First-principles data

crystal  space group  case  functional  remark  result
InNbO4  P2/c  Pb substituting for Nb, 1 in 4  LDA  doubtful: it includes the strain energy of another functional's geometry  substitution energy 8.9 eV
intermetallic CeAgPb(10-10) slab  P6<sub>3</sub>mc  4.2 Å thin film  GGA-PBEsol  -  net moment 0.4 μB/atom